Calculated properties

## alpha-quartz SiO2 in P3221, S on O's site next to interstitial H, net spin 1 μB at charge 0 and 0 μB at charge -1, in a metastable form at charge -1
DFT-HSE06 results
remark: one charge is never the lowest (negative U)
generalized coordinate change ΔQ, charge states 0/-1: 4.07 amu^½ Å
max. atomic displacement, 0/-1: 0.69 Å

## substitutional N on an O site near the amorphous HfO2/amorphous InGa3Zn2O8 interface, 1.9 Å into the amorphous HfO2 from interface 1, at a site bonded to 3 Hf + 1 Zn
DFT-HSE06 results
remark: one site in one model; includes a wider rearrangement of the stack; not converged with the cell's size; this method missed its lab check; includes rebonding
offset ΔQ of the potential energy minima in the configuration coordinate diagram, +4/-1: 41.3 amu^½ Å

## diamond cubic Si in Fd-3m, Sn on Si's site next to interstitial F, net spin 0 μB at charge +1 and 1 μB at charge 0, in a metastable form at charge +1
DFT-r2SCAN results
remark: it has rearranged away from the named sites; one charge is never the lowest (negative U); the pair isn't bound at some charges
generalized coordinate change ΔQ, charge states +1/0: 2.80 amu^½ Å
max. atomic displacement, +1/0: 0.41 Å

## β-Ga2O3 in C2/m, C on O's site next to interstitial H, on the O site with 3 Ga neighbours at a mean 1.91 Å, net spin 0 μB at charge +1 and 1 μB at charge 0, in a metastable form at charge +1
HISS results
remark: one charge is never the lowest (negative U)
generalized coordinate change ΔQ, charge states +1/0: 6.69 amu^½ Å
max. atomic displacement, +1/0: 0.86 Å

## alpha-aluminum(III) oxide, As substituting for Al, net spin 1 μB at charge +1 and 0 μB at charge 0
DFT-HSE06 results
remark: one charge is never the lowest (negative U)
generalized coordinate change ΔQ, charge states +1/0: 1.46 amu^½ Å
max. atomic displacement, +1/0: 0.14 Å

## an O vacancy near the interface of HfSiO4 on Si(001), 4.0 Å into the amorphous HfSiO4 from interface 1, the upper (001) face of Si against HfSiO4, at a site bonded to 2 Hf + 1 Si
DFT-HSE06 results
remark: one site in one model; this method missed its lab check; includes rebonding
offset ΔQ of the potential energy minima in the configuration coordinate diagram, +1/0: 18.4 amu^½ Å

## 2H-aluminium nitride, Pt substituting for Al, net spin 2 μB at charge -1 and 1 μB at charge -2
DFT-r2SCAN results
generalized coordinate change ΔQ, charge states -1/-2: 4.65 amu^½ Å
max. atomic displacement, -1/-2: 0.31 Å

## cubic carbon in Fd-3m, no. 227, native C interstitial, net spin 1 μB at charge -1 and 0 μB at charge -2, in a metastable form at charge -2
DD-r2SCAN results
remark: one charge would lose its carrier to a band
generalized coordinate change ΔQ, charge states -1/-2: 0.22 amu^½ Å
max. atomic displacement, -1/-2: 0.02 Å

## HfZrO4 in Pc, Zn on Hf's site, net spin 0 μB at charge 0 and 1 μB at charge -1
DFT-r2SCAN results
remark: one charge is never the lowest (negative U)
generalized coordinate change ΔQ, charge states 0/-1: 6.18 amu^½ Å
max. atomic displacement, 0/-1: 1.01 Å

## 4H-SiC in P63mc, As on Si's site next to a vacancy of Si, on the hexagonal site of Si and the quasi-cubic site of Si, net spin 1 μB at charge -2 and 0 μB at charge -3, in a metastable form at charge -2
DD-r2SCAN results
generalized coordinate change ΔQ, charge states -2/-3: 0.75 amu^½ Å
max. atomic displacement, -2/-3: 0.07 Å

## baddeleyite-type hafnium(IV) oxide, N substituting for O complexed with N substituting for O, on the O site with 3 Hf neighbours at a mean 2.08 Å and the O site with 3 Hf neighbours at a mean 2.08 Å, net spin 0 μB at charge 0 and 1 μB at charge -1, in a metastable form at charge -1
HISS results
remark: it has rearranged away from the named sites; one charge is never the lowest (negative U)
generalized coordinate change ΔQ, charge states 0/-1: 3.92 amu^½ Å
max. atomic displacement, 0/-1: 0.30 Å

## c-diindium trioxide, Hf substituting for In complexed with a missing O atom, on the In site with 6 O neighbours at a mean 2.19 Å, net spin 0 μB at charge +3 and 1 μB at charge +2
DFT-HSE06 results
remark: the pair isn't bound at some charges
generalized coordinate change ΔQ, charge states +3/+2: 2.80 amu^½ Å
max. atomic displacement, +3/+2: 0.17 Å

## monoclinic zirconium(IV) oxide, Nb substituting for Zr, net spin 1 μB at charge 0 and 2 μB at charge -1
DFT-r2SCAN results
generalized coordinate change ΔQ, charge states 0/-1: 1.22 amu^½ Å
max. atomic displacement, 0/-1: 0.10 Å

## interstitial H atom close to the interface of amorphous HfO2 with single-layer MoS2, 4.3 Å into the amorphous HfO2 from interface 1, bonded to 1 Hf + 1 O at charge +1, bonded to 2 Hf at charge -1
HSE06+D3(BJ) results
remark: one site in one model; one charge is only metastable; its depth differs with its charge; this method missed its lab check; includes rebonding
offset ΔQ of the potential energy minima in the configuration coordinate diagram, +1/-1: 9.2 amu^½ Å

## single arsenic vacancy near the interface of fully strained In0.5Ga0.5As on (001)-oriented InP, 9.6 Å into the In0.5Ga0.5As from interface 2, at a site bonded to 2 Ga + 2 In
DFT-HSE06 results
remark: one site in one model; one charge is only metastable; not converged with the cell's size; this method missed its lab check; includes rebonding
offset ΔQ of the potential energy minima in the configuration coordinate diagram, +1/-1: 12.1 amu^½ Å

## wurtzite gallium mononitride, S substituting for N complexed with a missing Ga atom, net spin 2 μB at charge 0 and 1 μB at charge -1
DFT-r2SCAN results
generalized coordinate change ΔQ, charge states 0/-1: 1.51 amu^½ Å
max. atomic displacement, 0/-1: 0.09 Å

## cubic magnesium monoxide in Fm-3m, no. 225, Fe substituting for Mg, net spin 5 μB at charge +1 and 4 μB at charge 0
DFT-r2SCAN results
generalized coordinate change ΔQ, charge states +1/0: 1.08 amu^½ Å
max. atomic displacement, +1/0: 0.11 Å

## an O vacancy near the interface of amorphous SiO2 on monolayer MoS2, 4.0 Å into the amorphous SiO2 from interface 2, at a site bonded to 2 Si
HSE06+D3(BJ) results
remark: one site in one model; one charge is only metastable; this method missed its lab check; includes rebonding
offset ΔQ of the potential energy minima in the configuration coordinate diagram, +1/0: 15.4 amu^½ Å

## hexagonal lanthanum sesquioxide in P-3m1, no. 164, vanadium substituting for La, net spin 1 μB at charge +1 and 2 μB at charge 0
DFT-HSE06 results
generalized coordinate change ΔQ, charge states +1/0: 2.56 amu^½ Å
max. atomic displacement, +1/0: 0.15 Å

## near-interface O vacancy in Si2N2O/Si(001), 0.3 Å into the amorphous Si2N2O from interface 1, at a site bonded to 2 Si
DFT-HSE06 results
remark: one site in one model; a metastable level; the carrier is trapped on other atoms nearby; not converged with the cell's size; this method missed its lab check; includes rebonding
offset ΔQ of the potential energy minima in the configuration coordinate diagram, +2/+1: 4.6 amu^½ Å

## 2H-moly disulfide in P63/mmc, no. 194, H at an interstitial site, net spin 0 μB at charge +1 and 1 μB at charge 0
DFT-HSE06 results
generalized coordinate change ΔQ, charge states +1/0: 2.21 amu^½ Å
max. atomic displacement, +1/0: 1.10 Å

## monoclinic indium gallium zinc oxide in P2/m, no. 10, antisite Ga on the Zn sublattice complexed with a missing In atom, with its cations ordered, on the In site with 6 O neighbours at a mean 2.19 Å, net spin 2 μB at charge 0 and 1 μB at charge -1
DD-r2SCAN results
remark: one charge is never the lowest (negative U); the same atoms are lower as another defect
generalized coordinate change ΔQ, charge states 0/-1: 3.53 amu^½ Å
max. atomic displacement, 0/-1: 0.21 Å

## C on Si's site near the interface of nitrided SiO2 on the polar faces of 4H-SiC, 1.1 Å into the 4H-SiC from interface 2, the C face, (000-1), of 4H-SiC against nitrided SiO2, at a site bonded to 2 C + 2 N
DFT-HSE06 results
remark: one site in one model; one charge is only metastable; its depth differs with its charge; this method missed its lab check; includes rebonding
offset ΔQ of the potential energy minima in the configuration coordinate diagram, -2/-4: 5.1 amu^½ Å

## cubic Sc2O3 in Ia-3, interstitial H, net spin 0 μB at charge +1 and 1 μB at charge 0
HISS results
remark: one charge is never the lowest (negative U)
generalized coordinate change ΔQ, charge states +1/0: 2.84 amu^½ Å
max. atomic displacement, +1/0: 1.83 Å